{"formula": "ReIr3", "sg": "P63/mmc", "xc": "DFT (r2SCAN)", "ΔEf [eV per atom]": -0.1}
{"formula": "C12H8N2S4", "sg": "P-1", "xc": "r2SCAN+D3(BJ)-ATM", "ΔEf [eV per atom]": 0.0}
{"formula": "MgAg2Zn6", "sg": "C2/m", "xc": "SevenNet-0 (machine-learned potential)", "ΔEf [eV per atom]": -0.1}
{"formula": "Sr-Mg-Pb compound Sr₂MgPb₃", "sg": "Cm", "xc": "DFT (PBEsol)", "ΔEf [eV per atom]": -0.4}
{"formula": "ordered Si₀.₂₅Ge₀.₇₅", "sg": "I-42d", "xc": "DFT (PBEsol)", "ΔEf [eV per atom]": 0.0}
{"formula": "V-Ni-Ga compound VNiGa", "sg": "P6₃/mmc", "xc": "r2SCAN+rVV10", "ΔEf [eV per atom]": -0.3}
{"formula": "InGaBi2", "sg": "C2/m", "xc": "hybrid DFT (HSE06)", "remark": "doubtful: it includes the strain energy of another functional's geometry", "ΔEf [eV per atom]": 0.1}
{"formula": "CdMg₂Se₂Te", "sg": "Cmc2₁", "xc": "DFT-LDA", "remark": "doubtful: it includes the strain energy of another functional's geometry", "ΔEf [eV per atom]": -0.9}
{"formula": "Co3Ni2Cu", "sg": "C2/m", "xc": "DFT (r2SCAN)", "ΔEf [eV per atom]": 0.0}
{"formula": "RuPbSrBaO₆", "sg": "F-43m", "xc": "DFT (r2SCAN)", "remark": "not the ground state", "ΔEf [eV per atom]": -1.9}
{"formula": "Rh-Ni compound Rh₄Ni", "sg": "R-3m", "xc": "DFT (r2SCAN)", "ΔEf [eV per atom]": 0.0}
{"formula": "hafnium manganese antimonide HfMn₂Sb₂", "sg": "I4/mmm", "xc": "DFT (r2SCAN)", "ΔEf [eV per atom]": 0.0}
{"formula": "barium strontium iridium oxide BaSrIr₂O₆", "sg": "P3m1", "xc": "MS2", "remark": "doubtful: it includes the strain energy of another functional's geometry", "ΔEf [eV per atom]": -1.7}
{"formula": "Mg3Hg2Te5", "sg": "I-4m2", "xc": "hybrid DFT (HSE06)", "remark": "doubtful: it includes the strain energy of another functional's geometry", "ΔEf [eV per atom]": -0.7}
{"formula": "lanthanum fluoride", "sg": "P6₃/mmc", "xc": "hybrid DFT (HSE06)", "remark": "doubtful: it includes the strain energy of another functional's geometry", "ΔEf [eV per atom]": -4.3, "experiment": "LaF3 (P-3c1): formation enthalpy = -1761 kJ/mol (298 K)"}
{"formula": "TiPt2SSe5", "sg": "P3m1", "xc": "r2SCAN+rVV10", "ΔEf [eV per atom]": -0.7}
{"formula": "Sc-Rh-Ga compound ScRh₂Ga₄", "sg": "R-3m", "xc": "MACE-MPA-0 (machine-learned potential)", "ΔEf [eV per atom]": -0.7}
{"formula": "InB₄NP₄", "sg": "R3m", "xc": "hybrid DFT (HSE06)", "ΔEf [eV per atom]": -0.1}
{"formula": "NiAuSb4", "sg": "P4/mmm", "xc": "DFT (PBEsol)", "ΔEf [eV per atom]": 0.0}
{"formula": "cobalt monogermanide", "sg": "P6₃/mmc", "case": "initial space group P63/mmc", "xc": "DFT (PBEsol)", "ΔEf [eV per atom]": -0.2}
{"formula": "Sc-Mn-Rh compound Sc₂MnRh₃", "sg": "P-3m1", "xc": "DFT-LDA", "remark": "doubtful: it includes the strain energy of another functional's geometry", "ΔEf [eV per atom]": -0.6}
{"formula": "zinc indium nitride ZnInN", "sg": "P4/nmm", "xc": "hybrid DFT (HSE06)", "remark": "doubtful: it includes the strain energy of another functional's geometry", "ΔEf [eV per atom]": 0.4}
{"formula": "CaS₂C₂O₆H₆", "sg": "R-3", "xc": "SOGGA", "remark": "doubtful: it includes the strain energy of another functional's geometry", "ΔEf [eV per atom]": -1.1}
{"formula": "tantalum telluride Ta₂Te₉", "sg": "C2/c", "xc": "PET-OMat-S (machine-learned potential)", "remark": "doubtful: it includes the strain energy of another functional's geometry", "ΔEf [eV per atom]": -0.2}